Simulation summary

| crystal | symmetry | system | functional | result |
|---|---|---|---|---|
| Ag2GdLi7 | #12 | - | r2SCAN | crystal density 3.52 g/cm^3; formation energy with respect to competing phases 36 meV atom⁻¹; cohesive energy 2.14 eV/atom; electronic DOS g(EF) 0.47 per eV per atom |
| Sr2MnO3Cl | P4/nmm | - | r²SCAN+U | crystal density 4.72 g/cm^3; formation energy with respect to competing phases 3 meV atom⁻¹; electronic DOS g(EF) 0.12 per eV per atom |
| NH4SF3 | C2/m | - | r²SCAN+D4 | crystal density 1.49 g/cm^3 |
| Mo6Co16Si7 | Fm-3m | - | r2SCAN | crystal density 8.54 g/cm^3; cohesive energy 5.13 eV/atom; electronic DOS g(EF) 0.71 per eV per atom |
| Li3LuF6 | R-3 | - | r2SCAN | crystal density 4.61 g/cm^3; formation energy with respect to competing phases 106 meV atom⁻¹; cohesive energy 5.00 eV/atom |
| Hg2P2S2W | #156 | - | r²SCAN+rVV10 | crystal density 8.04 g/cm^3; formation energy with respect to competing phases 30 meV atom⁻¹; cohesive energy 3.67 eV/atom |
| HgLa3N | #74 | spin-restricted | r2SCAN | crystal density 7.88 g/cm^3; cohesive energy 4.35 eV/atom; electronic DOS g(EF) 0.481 per eV per atom |
| BeCl7NaTi | #12 | - | r²SCAN+U | crystal density 1.72 g/cm^3; formation energy with respect to competing phases 42 meV atom⁻¹ |